| Formula | Space group | System | Method | Remark | Result |
|---|---|---|---|---|---|
| Ti<sub>4</sub>C<sub>3</sub> | R-3m | (10-10)-plane biaxial strain: -1.5% | GFN1-xTB (tight binding) | doubtful: it relaxed to a cell whose proportions differ from the given one's by over 8% | ΔE vs. the undeformed cell 1.862 meV/atom; mean biaxial stress (tension positive) -1.656 GPa |
| B2 CoFe | Pm-3m | +2% biaxial strain in the (001) plane | MEAM (force field) | without LO-TO splitting | ω<sub>max</sub>(Γ) 281 1/cm |